Crystal, Symmetry, System, Theory, Remark, Result, experimental value
La2GaAlO6, P4/mmm, -, PET-OMat-S (machine-learned potential), -, VRH shear modulus G 109.8 GPa; Hill Young's modulus EH 274.5 GPa; elastic stiffness constant C11 312.1 GPa; elastic stiffness constant C12 119.3 GPa; elastic stiffness constant C13 118.7 GPa; elastic stiffness constant C33 309.5 GPa, -
SnZrSr₂O₆, P4/m, -, MACE-MPA-0 (machine-learned potential), -, VRH shear modulus G 83.43 GPa; Hill Young's modulus EH 208.8 GPa; elastic stiffness constant C11 225.1 GPa; elastic stiffness constant C12 88.51 GPa; elastic stiffness constant C13 86.90 GPa; elastic stiffness constant C33 292.8 GPa, -
In₃PAs₂, Imm2, -, PBEsol, -, VRH shear modulus G 28.19 GPa; Hill Young's modulus EH 72.93 GPa; Poisson's ratio (Hill) 0.294; empirically estimated Vickers hardness 4.256 GPa; polycrystalline longitudinal sound velocity 4.254 km s⁻¹; aggregate shear-wave velocity VS 2.299 km s⁻¹, -
GaSc₃YN₅, Cm, -, PET-OMAD-S (machine-learned potential), -, VRH shear modulus G 104.4 GPa; Hill Young's modulus EH 261.2 GPa, -
CoCaCr4O8, F-43m, -, PET-OMat-S (machine-learned potential), not the ground state, VRH shear modulus G 54.94 GPa; Hill Young's modulus EH 147.5 GPa; elastic stiffness constant C11 205.8 GPa; elastic stiffness constant C12 130.7 GPa; elastic stiffness constant C44 70.90 GPa; Poisson's ratio (Hill) 0.342, -
Pt, Fm-3m, -, SevenNet-0 (machine-learned potential), -, VRH shear modulus G 47.04 GPa; Hill Young's modulus EH 132.8 GPa; elastic stiffness constant C11 279.9 GPa; elastic stiffness constant C12 236.8 GPa; elastic stiffness constant C44 78.79 GPa, "shear modulus = 61 GPa (polycrystal, 291 K, pure, cast), Young's modulus = 172 GPa (293 K), C11 = 347 GPa (fcc), C12 = 251 GPa (fcc), C44 = 76.5 GPa (fcc)"
Rb2PtH6, Fm-3m, on the lattice of Cs2PtH6, MACE-MPA-0 (machine-learned potential), -, VRH shear modulus G 5.21 GPa; Hill Young's modulus EH 13.09 GPa; elastic stiffness constant C11 20.70 GPa; elastic stiffness constant C12 3.12 GPa; elastic stiffness constant C44 3.61 GPa; Poisson's ratio (Hill) 0.257, -
HgZnS2, P3m1, -, SevenNet-l3i5 (machine-learned potential), -, VRH shear modulus G 18.78 GPa; Hill Young's modulus EH 50.74 GPa; elastic stiffness constant C11 77.39 GPa; elastic stiffness constant C12 45.64 GPa; elastic stiffness constant C13 39.26 GPa; elastic stiffness constant C33 109.8 GPa, -
Hg3ZnSe4, P3m1, -, PET-OMAD-S (machine-learned potential), -, VRH shear modulus G 15.52 GPa; Hill Young's modulus EH 42.35 GPa; elastic stiffness constant C11 70.56 GPa; elastic stiffness constant C12 43.54 GPa; elastic stiffness constant C13 37.20 GPa; elastic stiffness constant C33 92.93 GPa, -
AlInZr₄C₂, P-6m2, -, SevenNet-0 (machine-learned potential), -, VRH shear modulus G 43.45 GPa; Hill Young's modulus EH 116.2 GPa; elastic stiffness constant C11 171.9 GPa; elastic stiffness constant C12 84.69 GPa; elastic stiffness constant C13 94.31 GPa; elastic stiffness constant C33 184.1 GPa, -
Ga₃YN₄, Pm-3m, in the ScGa₃N₄ lattice, SevenNet-0 (machine-learned potential), -, VRH shear modulus G 133.7 GPa; Hill Young's modulus EH 354.4 GPa; elastic stiffness constant C11 611.1 GPa; elastic stiffness constant C12 202.6 GPa; elastic stiffness constant C44 100.0 GPa; Poisson's ratio (Hill) 0.326, -
YSc2InN4, R3m, -, PET-MAD-S 1.6+D3(BJ) (machine-learned potential), -, VRH shear modulus G 124.1 GPa; Hill Young's modulus EH 303.3 GPa; elastic stiffness constant C11 363.2 GPa; elastic stiffness constant C12 95.98 GPa; elastic stiffness constant C13 85.44 GPa; elastic stiffness constant C33 375.3 GPa, -